First-principles data

Within rVV10, Au3Te6BrCl2 (P1) is found to have a shear modulus (Hill average) of 10.46 GPa, a Young's modulus (Hill average) of 28.51 GPa, a highest zone-centre vibration of the computed cell of 162.9 cm⁻¹, an energy of mixing from AuTe2Cl and AuTe2Br in the Cm structure of 1.883 meV/atom, a Poisson's ratio (Hill average) of 0.363 and a longitudinal speed of sound in a polycrystal of 2.647 km/s.

Within PET-OMat-S+D3(BJ) (machine-learned potential), Sr2Ca6Si3Ge (Pm) is found to have a shear modulus (Hill average) of 23.28 GPa, a Young's modulus (Hill average) of 57.85 GPa, a highest zone-centre vibration of the computed cell of 260.4 cm⁻¹, an energy of mixing from SrCa3Ge2 and SrCa3Si2 in the Pmc21 structure of -0.074 meV/atom, a Poisson's ratio (Hill average) of 0.242 and a longitudinal speed of sound in a polycrystal of 4.908 km/s.

Within r2SCAN meta-GGA, K5LiAs2 (R-3m) is found to have a shear modulus (Hill average) of 6.64 GPa, a Young's modulus (Hill average) of 17.54 GPa, an elastic constant C11 of 33.39 GPa, an elastic constant C12 of 14.37 GPa, an elastic constant C13 of 3.38 GPa and an elastic constant C33 of 38.53 GPa.

Y3PtIn3Sn2 (P-62m) was studied in MACE-MPA-0 (machine-learned potential), where its shear modulus (Hill average) equals 26.80 GPa, its Young's modulus (Hill average) equals 71.10 GPa, its elastic constant C11 equals 98.40 GPa, its elastic constant C12 equals 61.49 GPa, its elastic constant C13 equals 47.96 GPa and its elastic constant C33 equals 103.4 GPa.